Within rigid-ion Morse (force field), MgSnO3 in R3c is found to have an energy relative to the R-3 order with 25% unlike pairs of -78.98 meV/atom.